Within r²SCAN, Y4Pt3Zn in Pmm2 is found to have a field gradient Vzz (Zn) of 5.07 ×10²¹ V/m², a field gradient's asymmetry (Zn) of 0.47, a quadrupole coupling size (Zn) of 15.0 MHz and a highest NQR line (Zn) of 4.32 MHz.

Within r²SCAN, cubic MgS₈V₄ in F-43m, cubic is found to have a field gradient Vzz (Mg) of 0.00 ×10²¹ V/m², a field gradient Vzz (V) of -0.77 ×10²¹ V/m², a field gradient's asymmetry (V) of 0.00, a quadrupole coupling size (V) of 0.973 MHz and a highest NQR line (V) of 0.209 MHz.

Within r²SCAN, orthorhombic K₂LiNaO₂ in Ibam, orthorhombic is found to have a field gradient Vzz (O) of 1.18 ×10²¹ V/m², a field gradient's asymmetry (O) of 0.50, a quadrupole coupling size (O) of 0.729 MHz and a highest NQR line (O) of 0.209 MHz.

trigonal Br₃Cl₄CsMo₃ in P-31c, trigonal was studied in r²SCAN+U+rVV10, where its field gradient Vzz (Mo) equals -12.0 ×10²¹ V/m², its field gradient's asymmetry (Mo) equals 0.13, its quadrupole coupling size (Mo) equals 6.38 MHz, its highest NQR line (Mo) equals 1.91 MHz, its field gradient Vzz (Br) equals 21.0 ×10²¹ V/m² and its field gradient's asymmetry (Br) equals 0.21.

Within r²SCAN, trigonal Ag₆Ca₂In in P-3m1, trigonal is found to have a field gradient Vzz (In) of 0.40 ×10²¹ V/m², a field gradient's asymmetry (In) of 0.00, a quadrupole coupling size (In) of 7.38 MHz and a highest NQR line (In) of 1.23 MHz.

VBr4F6 in P21/c was studied in r²SCAN+rVV10, where its field gradient Vzz (V) equals -3.20 ×10²¹ V/m², its field gradient's asymmetry (V) equals 0.41, its quadrupole coupling size (V) equals 4.02 MHz and its highest NQR line (V) equals 0.847 MHz.

Within r²SCAN, trigonal BBrO₃Pb₂ in P321, trigonal is found to have a field gradient Vzz (O) of -6.87 ×10²¹ V/m², a field gradient's asymmetry (O) of 0.31, a quadrupole coupling size (O) of 4.25 MHz, a highest NQR line (O) of 1.25 MHz, a field gradient Vzz (Br) of -0.85 ×10²¹ V/m² and a field gradient's asymmetry (Br) of 0.00.

tetragonal Ni₄Zn in I4/m, tetragonal was studied in r²SCAN, where its field gradient Vzz (Ni) equals -1.50 ×10²¹ V/m², its field gradient's asymmetry (Ni) equals 0.46, its quadrupole coupling size (Ni) equals 5.87 MHz, its highest NQR line (Ni) equals 3.04 MHz, its field gradient Vzz (Zn) equals 0.24 ×10²¹ V/m² and its field gradient's asymmetry (Zn) equals 0.00.

Within r²SCAN, rhombohedral CoCr₃Ta₂ in R-3m, rhombohedral is found to have a field gradient Vzz (Ta) of -2.80 ×10²¹ V/m², a field gradient's asymmetry (Ta) of 0.00, a quadrupole coupling size (Ta) of 215 MHz, a highest NQR line (Ta) of 46.0 MHz, a field gradient Vzz (Cr) of 1.41 ×10²¹ V/m² and a field gradient's asymmetry (Cr) of 0.35.

orthorhombic N₂OSrW in Pmc2₁, orthorhombic was studied in r²SCAN, where its field gradient Vzz (Sr) equals -2.28 ×10²¹ V/m², its field gradient's asymmetry (Sr) equals 0.04, its quadrupole coupling size (Sr) equals 16.8 MHz, its highest NQR line (Sr) equals 2.80 MHz, its field gradient Vzz (W) equals -33.3 ×10²¹ V/m² and its field gradient's asymmetry (W) equals 0.76.

tetragonal As₂Co₄Y in P4₂/mnm, tetragonal was studied in r²SCAN, where its field gradient Vzz (Y) equals -3.17 ×10²¹ V/m², its field gradient's asymmetry (Y) equals 0.39, its field gradient Vzz (Co) equals -1.47 ×10²¹ V/m², its field gradient's asymmetry (Co) equals 0.93, its quadrupole coupling size (Co) equals 14.9 MHz and its highest NQR line (Co) equals 2.89 MHz.

monoclinic AlInY₂Zn₂ in Cm, monoclinic was studied in r²SCAN, where its field gradient Vzz (In) equals 10.8 ×10²¹ V/m², its field gradient's asymmetry (In) equals 0.17, its quadrupole coupling size (In) equals 201 MHz, its highest NQR line (In) equals 33.5 MHz, its field gradient Vzz (Al) equals 2.45 ×10²¹ V/m² and its field gradient's asymmetry (Al) equals 0.02.

Within r²SCAN, PdCrO4 in C2/c is found to have a field gradient Vzz (Cr) of 0.31 ×10²¹ V/m², a field gradient's asymmetry (Cr) of 0.97, a quadrupole coupling size (Cr) of 1.14 MHz and a highest NQR line (Cr) of 0.651 MHz.

Sn2TeSe in R-3m was studied in r²SCAN+rVV10, where its field gradient Vzz (Te) equals 4.77 ×10²¹ V/m², its field gradient's asymmetry (Te) equals 0.00, its field gradient Vzz (Se) equals -3.78 ×10²¹ V/m² and its field gradient's asymmetry (Se) equals 0.00.

Within r²SCAN+U+rVV10, rhombohedral CdCl₆MnTl₂ in R-3, rhombohedral is found to have a field gradient Vzz (Tl) of 5.06 ×10²¹ V/m², a field gradient's asymmetry (Tl) of 0.01, a field gradient Vzz (Cd) of 1.14 ×10²¹ V/m², a field gradient's asymmetry (Cd) of 0.04, a field gradient Vzz (Mn) of 0.41 ×10²¹ V/m² and a field gradient's asymmetry (Mn) of 0.02.

LiH2SI in Pmma was studied in r²SCAN+rVV10, where its field gradient Vzz (I) equals -5.23 ×10²¹ V/m², its field gradient's asymmetry (I) equals 0.19, its quadrupole coupling size (I) equals 87.1 MHz and its highest NQR line (I) equals 25.9 MHz.

Within r²SCAN, NiRu2PtAl4 in R-3m is found to have a field gradient Vzz (Ni) of -0.07 ×10²¹ V/m², a field gradient's asymmetry (Ni) of 0.00, a quadrupole coupling size (Ni) of 0.258 MHz, a highest NQR line (Ni) of 0.129 MHz, a field gradient Vzz (Ru) of 0.12 ×10²¹ V/m² and a field gradient's asymmetry (Ru) of 0.00.

Within r²SCAN, orthorhombic CuLa₂Rh₂ in Immm, orthorhombic is found to have a field gradient Vzz (Cu) of 7.38 ×10²¹ V/m², a field gradient's asymmetry (Cu) of 0.40, a quadrupole coupling size (Cu) of 39.3 MHz and a highest NQR line (Cu) of 20.2 MHz.

Within r²SCAN, hexagonal Hf₅NiSb₃ in P6₃/mcm, hexagonal is found to have a field gradient Vzz (Ni) of 4.98 ×10²¹ V/m², a field gradient's asymmetry (Ni) of 0.00, a quadrupole coupling size (Ni) of 19.5 MHz, a highest NQR line (Ni) of 9.75 MHz, a field gradient Vzz (Sb) of -4.07 ×10²¹ V/m² and a field gradient's asymmetry (Sb) of 0.83.

Within r²SCAN, Rb2K3NpO6 in C2/m is found to have a field gradient Vzz (Rb) of 9.54 ×10²¹ V/m², a field gradient's asymmetry (Rb) of 0.13, a quadrupole coupling size (Rb) of 30.8 MHz, a highest NQR line (Rb) of 15.4 MHz, a field gradient Vzz (Np) of -8.49 ×10²¹ V/m² and a field gradient's asymmetry (Np) of 0.62.

Within r²SCAN, RbLaTa2O7 in P4/mmm is found to have a field gradient Vzz (Rb) of 2.00 ×10²¹ V/m², a field gradient's asymmetry (Rb) of 0.00, a quadrupole coupling size (Rb) of 6.44 MHz, a highest NQR line (Rb) of 3.22 MHz, a field gradient Vzz (La) of 3.79 ×10²¹ V/m² and a field gradient's asymmetry (La) of 0.00.

orthorhombic Cu₄Ge₂Si₂Y₃ in Immm, orthorhombic was studied in r²SCAN, where its field gradient Vzz (Cu) equals -2.13 ×10²¹ V/m², its field gradient's asymmetry (Cu) equals 0.46, its quadrupole coupling size (Cu) equals 11.4 MHz, its highest NQR line (Cu) equals 5.88 MHz, its field gradient Vzz (Ge) equals 7.51 ×10²¹ V/m² and its field gradient's asymmetry (Ge) equals 0.65.

Within r²SCAN, orthorhombic NiS₄TiV in Imma, orthorhombic is found to have a field gradient Vzz (Ni) of -4.89 ×10²¹ V/m², a field gradient's asymmetry (Ni) of 0.77, a quadrupole coupling size (Ni) of 19.1 MHz, a highest NQR line (Ni) of 10.5 MHz, a field gradient Vzz (Ti) of 1.49 ×10²¹ V/m² and a field gradient's asymmetry (Ti) of 0.63.

Within r²SCAN, monoclinic Cu₂FeNi₄ in C2/m, monoclinic is found to have a field gradient Vzz (Fe) of 1.28 ×10²¹ V/m², a field gradient's asymmetry (Fe) of 0.25, a field gradient Vzz (Cu) of -0.56 ×10²¹ V/m², a field gradient's asymmetry (Cu) of 0.71, a quadrupole coupling size (Cu) of 2.97 MHz and a highest NQR line (Cu) of 1.60 MHz.